Calculated properties

Compound	System	Theory	Remark	Thermochemical threshold energy at 0 K [eV]
the gas-phase dissociative ionization e⁻ + Nb(SiH3)Cl4 → Nb(SiH3)Cl3⁺ + Cl + 2 e⁻	-	CCSD(T)//ωB97X-D3(BJ)	not checked against measurements	10.94
the gas-phase dissociative electron attachment e⁻ + VCl3(OtBu) → VCl2(OtBu)⁻ + Cl	-	r2SCAN-D4//ωB97X-D3(BJ)	not checked against measurements	1.76
gas-phase dissociative ionization e⁻ + ScCl3(SMe2) → ScCl3 + Me2S⁺ + 2 e⁻	-	CCSD(T)//ωB97X-D3(BJ)	not checked against measurements	10.07
gas-phase dissociative electron attachment e⁻ + PH(NEtMe)2 → P(NEtMe)2⁻ + H	-	PBE0-D3(BJ)//ωB97X-D3(BJ)	not checked against measurements	2.59
the gas-phase dissociative electron attachment e⁻ + MoCpCl(CO) → MoCp(CO)⁻ + Cl	-	CCSD(T)//ωB97X-D3(BJ)	not checked against measurements; some of this molecule's thresholds have a large triples correction; a ground state's spin is unsure	3.67
gas-phase dissociative electron attachment e⁻ + Pt(MeCp)HMe2 → Pt(MeCp)HMe + CH3⁻	-	B2GP-PLYP-D3(BJ)//ωB97X-D3(BJ)	not checked against measurements	2.45
the gas-phase ion-pair formation e⁻ + P(NH2)(OtBu)2 → P(OtBu)2⁺ + NH2⁻ + e⁻	-	ωB97M-V//ωB97X-D3(BJ)	not checked against measurements	8.69
gas-phase ion-pair formation e⁻ + MgCp(SiMe3) → Mg(SiMe3)⁺ + Cp⁻ + e⁻	-	r2SCAN-D4//ωB97X-D3(BJ)	not checked against measurements	7.65
gas-phase dissociative ionization e⁻ + TeMe(NHtBu) → TeMe⁺ + NHtBu + 2 e⁻	-	CCSD(T)//ωB97X-D3(BJ)	not checked against measurements	10.40
ion-pair production in the gas phase (e + C6F6 → C6F5⁺ + F⁻ + e)	parent molecule: hexafluorobenzene	CCSD(T)//ωB97X-D3(BJ)	not checked against measurements; a ground state's spin is unsure	11.68
the gas-phase dissociative electron attachment e⁻ + In(NH2)(NHtBu)2 → In(NHtBu)2⁻ + NH2	-	r2SCAN-D4//ωB97X-D3(BJ)	not checked against measurements	0.87
gas-phase dissociative electron attachment e⁻ + Ga(OH)(Me-amd)2 → Ga(OH)(Me-amd) + Me-amd⁻	Me-amd: N,N'-dimethylacetamidinato	PBE0-D3(BJ)//ωB97X-D3(BJ)	not checked against measurements	2.00
gas-phase dissociative ionization e⁻ + CoCp(NCMe) → CoCp + MeCN⁺ + 2 e⁻	NCMe: acetonitrile	ωB97M-V//ωB97X-D3(BJ)	not checked against measurements; a ground state's spin is unsure	13.22
gas-phase dissociative ionization e⁻ + Cu(OH)(iPr-amd) → Cu(iPr-amd) + OH⁺ + 2 e⁻	iPr-amd: N,N'-diisopropylacetamidinato	PBE0-D3(BJ)//ωB97X-D3(BJ)	not checked against measurements; the double hybrid and the other functionals disagree	16.23
gas-phase dissociative ionization e⁻ + RuH(iPr-amd)(CO)2 → RuH(iPr-amd)(CO)⁺ + CO + 2 e⁻	iPr-amd: N,N'-diisopropylacetamidinato	r2SCAN-D4//ωB97X-D3(BJ)	not checked against measurements	9.01
gas-phase dissociative ionization e⁻ + AlMe(dmae) → AlMe⁺ + dmae + 2 e⁻	dmae: 2-dimethylaminoethoxo	CCSD(T)//ωB97X-D3(BJ)	not checked against measurements	12.01
the gas-phase dissociative ionization e⁻ + Pt(CO)2(NMe3) → Pt(CO)(NMe3)⁺ + CO + 2 e⁻	-	PBE0-D3(BJ)//ωB97X-D3(BJ)	not checked against measurements	8.36
the gas-phase dissociative ionization e⁻ + Te(OiPr)2 → Te(OiPr)⁺ + OiPr + 2 e⁻	-	PBE0-D3(BJ)//ωB97X-D3(BJ)	not checked against measurements	10.31
gas-phase dissociative ionization e⁻ + Ti(C5Me5)H3 → Ti(C5Me5)H2 + H⁺ + 2 e⁻	-	ωB97M-V//ωB97X-D3(BJ)	not checked against measurements	15.82
gas-phase dissociative ionization e⁻ + SbH(tBu)2 → SbH(tBu)⁺ (rearranged) + tBu + 2 e⁻	-	r2SCAN-D4//ωB97X-D3(BJ)	not checked against measurements	9.28
the gas-phase dissociative electron attachment e⁻ + La(allyl)3 → La(allyl)2 + allyl⁻	-	PBE0-D3(BJ)//ωB97X-D3(BJ)	not checked against measurements	2.46
gas-phase dissociative ionization e⁻ + PtHMe(cod) → PtH(cod)⁺ + CH3 + 2 e⁻	cod: 1,5-cyclooctadiene	ωB97M-V//ωB97X-D3(BJ)	not checked against measurements	9.17
gas-phase dissociative electron attachment e⁻ + ScCl3(SMe2) → ScCl2(SMe2)⁻ (as loosely held pieces) + Cl	-	ωB97M-V//ωB97X-D3(BJ)	not checked against measurements	4.67
gas-phase ion-pair formation e⁻ + SbH2(OSiMe3) → SbH(OSiMe3)⁺ + H⁻ + e⁻	-	r2SCAN-D4//ωB97X-D3(BJ)	not checked against measurements	9.50